Calculated properties

1. gas-phase oxidative addition Ru(PhEt) + PH3 → RuH(PhEt)(PH2), PhEt: ethylbenzene: ωB97X-V Ru Hirshfeld charge (first reactant) 0.20 e